First-principles data

formula; case; theory; remark; result
system of two uncharged O atoms in free space; lowest electronic state found, interaction energy divided by the bare nuclear Coulomb repulsion; scalar-relativistic r²SCAN; not checked against measurements; "screening function φ(0.8 Å) 0.0120; screening function φ(0.9 Å) 0.00247; screening function φ(1 Å) -0.00310; screening function φ(1.1 Å) -0.00606"
Ba-doped monoclinic HfO₂ (P21/c) with Ba on 9.38% of cation sites and charge-compensating vacancies on 4.69% of O sites; zero stress, one Hf₂₉Ba₃O₆₁ special quasirandom structure (SQS); DFT (PBEsol); not checked against measurements; average high-frequency dielectric constant ε∞ 4.89
body-centered cubic Ta; interstitial C (Cᵢ) diffusion, path: the lowest for long-range travel; r2SCAN meta-GGA; the same calculation in PBEsol missed its lab check; "migration volume (positive if pressure raises the barrier) 1.0 Å3; strain derivative of the migration barrier for biaxial strain in the (110) plane (tensile positive), minimum over orientations -39 meV/%; rate of change of the diffusion barrier with equibiaxial tensile strain in the (110) plane, highest value over orientations 43 meV/%; minimum strain derivative of the migration barrier over orientations, uniaxial stress along [100] (tensile strain positive) -40 meV/%; maximum strain derivative of the migration barrier over orientations, uniaxial stress along [100] (tensile strain positive) 71 meV/%"
gaseous Ti(MeCp)Cl3⁺; doublet, cation of: trichloro(methylcyclopentadienyl)titanium; ωB97X-D3(BJ); -; "Ti Hirshfeld charge 0.40 e; Hirshfeld charge on the MeCp ligand 0.75 e; lowest Cl Hirshfeld atomic charge -0.06 e; most positive chlorine Hirshfeld atomic charge -0.02 e; Ti Hirshfeld spin population 0.07; Hirshfeld-partitioned spin population of the methylcyclopentadienide ligand 0.79"
*SiCl₃F → *SiCl₃ + *F on Mo₅Si₃(110) (Si-terminated); -; optB88-vdW//rev-vdW-DF2; the same calculation in rev-vdW-DF2 missed its lab check; "activation barrier relative to the adsorbed reactant 0.87 eV; transition-state energy relative to the gas-phase reactant 0.38 eV"
W(CO)₃* on W(110); -; r²SCAN+rVV10//rev-vdW-DF2; the same calculation in rev-vdW-DF2 missed its lab check; formation energy relative to W(s), CH₄(g), H₂O(g) and H₂(g) 3.57 eV
the aqueous cleavage of the Si-O bond of Si(OH)3-OTi(OH)3 (a cluster model of a silicate of Ti) by H3PO4; 3 further explicit waters, etchant at 1 mol/L, associative path; r²SCAN-D4/SMD//B3LYP-D4; "this method missed its lab check; the change with temperature is unreliable; a lower path may exist; the metal has fewer neighbors than in many solids, so may react far more easily than its film; the metal may hold too few waters; forms with a further bridge, which can be much lower, were left out"; "base-10 logarithm of the per-bond Eyring rate in s⁻¹ at 80 °C and an etchant concentration of 1 mol L⁻¹ 1.6; base-10 logarithm of the per-bond Eyring rate in s⁻¹ at 160 °C and an etchant concentration of 1 mol L⁻¹ 1.5"
TS2 of the aqueous Si(OSiH₃)₃-OSiH₃ + F⁻ reaction (Si–O cleavage, cluster model of SiO₂); "3 further explicit waters, etchant at 1 mol/L, associative path; at this point: Si-O breaks"; B3LYP-D4/C-PCM; -; "Si–O_LG distance (LG: leaving group) 2.420 Å; imaginary frequency magnitude 164 1/cm"